First-principles data

At the r²SCAN level, double perovskite Sr2LuIrO6 shows an average QTAIM atomic volume of Sr of 16.3 Å³, an average QTAIM atomic volume of Lu of 11.2 Å³, an average QTAIM atomic volume of Ir of 11.1 Å³ and an average QTAIM atomic volume of O of 13.2 Å³.
According to r2SCAN+rVV10, triclinic C26H24MnN6O2S2 (P-1) has an average QTAIM atomic volume of N of 14.3 Å³, an average QTAIM atomic volume of H of 6.0 Å³, an average QTAIM atomic volume of Mn of 10.7 Å³, an average QTAIM atomic volume of C of 9.9 Å³, an average QTAIM atomic volume of O of 18.7 Å³ and an average QTAIM atomic volume of S of 28.8 Å³.
At the r²SCAN level, orthorhombic Ag8 Ge1 S6 (Pmn2_1) shows an average QTAIM atomic volume of Ag of 19.1 Å³, an average QTAIM atomic volume of Ge of 12.4 Å³ and an average QTAIM atomic volume of S of 22.8 Å³.
According to r²SCAN, monoclinic Fe1 Nb1 Rb1 S3 (P2_1/m) has an average QTAIM atomic volume of Rb of 26.4 Å³, an average QTAIM atomic volume of Fe of 11.7 Å³, an average QTAIM atomic volume of Nb of 12.8 Å³ and an average QTAIM atomic volume of S of 26.5 Å³.
At the r²SCAN level, BaNiGe (Pnma) shows an average QTAIM atomic volume of Ba of 28.8 Å³, an average QTAIM atomic volume of Ni of 17.9 Å³ and an average QTAIM atomic volume of Ge of 29.0 Å³.
According to r²SCAN, Sr2MgCu2Zn (Ibam) has an average QTAIM atomic volume of Sr of 23.7 Å³, an average QTAIM atomic volume of Mg of 8.8 Å³, an average QTAIM atomic volume of Cu of 36.0 Å³ and an average QTAIM atomic volume of Zn of 20.6 Å³.
At the r2SCAN+rVV10 level, monoclinic I4 Zr1 (C2/c) shows an average QTAIM atomic volume of Zr of 14.5 Å³ and an average QTAIM atomic volume of I of 47.2 Å³.
At the r²SCAN level, cubic Ca3 Ga4 Ni4 (I-43m) shows an average QTAIM atomic volume of Ca of 14.3 Å³, an average QTAIM atomic volume of Ni of 16.4 Å³ and an average QTAIM atomic volume of Ga of 22.0 Å³.
According to r²SCAN, tetragonal Cu2 Ni1 Sc1 (I4/mmm) has an average QTAIM atomic volume of Sc of 9.8 Å³, an average QTAIM atomic volume of Ni of 14.8 Å³ and an average QTAIM atomic volume of Cu of 14.1 Å³.
According to r²SCAN, tetragonal Re3 Si5 Sm2 (P4/mnc) has an average QTAIM atomic volume of Sm of 17.3 Å³, an average QTAIM atomic volume of Re of 19.6 Å³ and an average QTAIM atomic volume of Si of 15.2 Å³.
At the r²SCAN level, tetragonal Ac1 Al2 Hg2 (P4/nmm) shows an average QTAIM atomic volume of Ac of 26.8 Å³, an average QTAIM atomic volume of Hg of 32.3 Å³ and an average QTAIM atomic volume of Al of 13.5 Å³.
According to r2SCAN+rVV10, tetragonal Eu2 I3 Sb1 Sr1 (P4/mmm) has an average QTAIM atomic volume of Sr of 20.4 Å³, an average QTAIM atomic volume of Eu of 22.8 Å³, an average QTAIM atomic volume of Sb of 54.6 Å³ and an average QTAIM atomic volume of I of 52.5 Å³.
According to r²SCAN, SrIrZn3 (C2/m) has an average QTAIM atomic volume of Sr of 19.8 Å³, an average QTAIM atomic volume of Ir of 27.8 Å³ and an average QTAIM atomic volume of Zn of 16.9 Å³.
According to r²SCAN, monoclinic Ag3 Al1 In1 (P2_1/c) has an average QTAIM atomic volume of Ag of 18.9 Å³, an average QTAIM atomic volume of In of 19.2 Å³ and an average QTAIM atomic volume of Al of 13.8 Å³.
According to r²SCAN, orthorhombic Au1 In4 Ir1 Y2 (Amm2) has an average QTAIM atomic volume of Y of 16.8 Å³, an average QTAIM atomic volume of Ir of 27.0 Å³, an average QTAIM atomic volume of Au of 26.8 Å³ and an average QTAIM atomic volume of In of 22.7 Å³.
At the r2SCAN+U level, Ba2YFe3O8 (P4/mmm) shows an average QTAIM atomic volume of Ba of 21.3 Å³, an average QTAIM atomic volume of Y of 12.1 Å³, an average QTAIM atomic volume of Fe of 8.3 Å³ and an average QTAIM atomic volume of O of 12.8 Å³.
At the r²SCAN level, orthorhombic Ba1 Mn2 O8 (Fddd) shows an average QTAIM atomic volume of Ba of 25.2 Å³, an average QTAIM atomic volume of Mn of 6.7 Å³ and an average QTAIM atomic volume of O of 13.6 Å³.
According to r2SCAN+rVV10, triclinic C18H15ClN4O2 (P-1) has an average QTAIM atomic volume of C of 9.9 Å³, an average QTAIM atomic volume of H of 5.1 Å³, an average QTAIM atomic volume of O of 17.5 Å³, an average QTAIM atomic volume of N of 14.5 Å³ and an average QTAIM atomic volume of Cl of 32.9 Å³.
According to r2SCAN+U, BaMn3(BO3)4 (R32) has an average QTAIM atomic volume of Ba of 20.7 Å³, an average QTAIM atomic volume of Mn of 7.7 Å³, an average QTAIM atomic volume of B of 1.6 Å³ and an average QTAIM atomic volume of O of 13.2 Å³.
According to r²SCAN, tetragonal La1 O1 P1 Rh1 (P4/nmm) has an average QTAIM atomic volume of La of 19.4 Å³, an average QTAIM atomic volume of Rh of 17.3 Å³, an average QTAIM atomic volume of P of 19.9 Å³ and an average QTAIM atomic volume of O of 13.3 Å³.
At the r²SCAN level, hexagonal In1 Pd1 Pr1 (P-62m) shows an average QTAIM atomic volume of Pr of 21.5 Å³, an average QTAIM atomic volume of Pd of 25.0 Å³ and an average QTAIM atomic volume of In of 24.3 Å³.
At the r²SCAN level, orthorhombic Mg1 Sc6 Zn5 (Immm) shows an average QTAIM atomic volume of Sc of 13.0 Å³, an average QTAIM atomic volume of Mg of 10.0 Å³ and an average QTAIM atomic volume of Zn of 28.3 Å³.
At the r²SCAN level, tetragonal Al4 Au3 Ca2 In1 (P-4m2) shows an average QTAIM atomic volume of Ca of 14.6 Å³, an average QTAIM atomic volume of Au of 35.9 Å³, an average QTAIM atomic volume of In of 26.5 Å³ and an average QTAIM atomic volume of Al of 11.0 Å³.
At the r²SCAN level, rhombohedral Ca3SiO5 (R3m) shows an average QTAIM atomic volume of Ca of 12.3 Å³, an average QTAIM atomic volume of Si of 2.8 Å³ and an average QTAIM atomic volume of O of 16.2 Å³.
At the r2SCAN+U level, orthorhombic O15 Sr1 V10 (Cmce) shows an average QTAIM atomic volume of Sr of 18.1 Å³, an average QTAIM atomic volume of V of 8.0 Å³ and an average QTAIM atomic volume of O of 12.0 Å³.
According to r²SCAN, P2O5 (P41212) has an average QTAIM atomic volume of P of 2.5 Å³ and an average QTAIM atomic volume of O of 12.6 Å³.
According to r²SCAN, hexagonal Pt1 Rh2 Zn3 Zr3 (P-62m) has an average QTAIM atomic volume of Zr of 14.1 Å³, an average QTAIM atomic volume of Rh of 22.3 Å³, an average QTAIM atomic volume of Pt of 22.5 Å³ and an average QTAIM atomic volume of Zn of 14.5 Å³.
According to r²SCAN, Sc2CuAg (P4/mmm) has an average QTAIM atomic volume of Sc of 11.9 Å³, an average QTAIM atomic volume of Cu of 23.1 Å³ and an average QTAIM atomic volume of Ag of 26.7 Å³.
At the r2SCAN+rVV10 level, RbAcZnTe3 (P21/m) shows an average QTAIM atomic volume of Rb of 29.7 Å³, an average QTAIM atomic volume of Zn of 17.1 Å³, an average QTAIM atomic volume of Ac of 27.2 Å³ and an average QTAIM atomic volume of Te of 51.1 Å³.
According to r²SCAN, hexagonal Al1 Ga2 Hf6 (P-62m) has an average QTAIM atomic volume of Hf of 18.4 Å³, an average QTAIM atomic volume of Ga of 23.8 Å³ and an average QTAIM atomic volume of Al of 21.9 Å³.
According to r2SCAN+rVV10, monoclinic C14H6N4O7 (P2_1) has an average QTAIM atomic volume of C of 9.4 Å³, an average QTAIM atomic volume of H of 6.0 Å³, an average QTAIM atomic volume of O of 15.7 Å³ and an average QTAIM atomic volume of N of 10.8 Å³.
At the r²SCAN level, tetragonal Al3 Rh1 Sr1 (P4/nmm) shows an average QTAIM atomic volume of Sr of 22.5 Å³, an average QTAIM atomic volume of Rh of 25.1 Å³ and an average QTAIM atomic volume of Al of 18.7 Å³.